We ran SevenNet-0 (machine-learned potential) on Zr4ZnGeC2 (P-6m2) (-2.4% [11-20] uniaxial strain) and found that its ΔE vs. the undeformed cell is 3.495 meV atom⁻¹ and its longitudinal stress in uniaxial tension (+) or compression (−) is -2.680 GPa.
We ran MEAM (force field) on FePd (P63/mmc) (+5.4% shear strain between [1-100] and [0001]) and found that its ΔE vs. the undeformed cell is 3.583 meV atom⁻¹ and its shearing stress is 1.709 GPa.
We ran PET-OMAD-S (machine-learned potential) on CoAgCu2Al6 (P3m1) (+6.75% shear strain between [1-100] and [11-20]) and found that its ΔE vs. the undeformed cell is 11.84 meV atom⁻¹ and its shearing stress is 3.695 GPa.
When cubic zinc monosulfide (+0.75% [111] uniaxial strain) is calculated with PBE+D3(BJ), the ΔE vs. the undeformed cell is 0.434 meV atom⁻¹ and the longitudinal stress in uniaxial tension (+) or compression (−) is 0.795 GPa.